Calculated properties

When GeAs4Se7 (space group P-3m1, #164) is calculated with r2SCAN+rVV10, the shear modulus μ is 28 GPa and the Young's modulus is 68 GPa.

When pyrite-type Bi2Pt (space group Pa-3, #205) is calculated with r2SCAN, the shear modulus μ is 33 GPa and the Young's modulus is 89 GPa.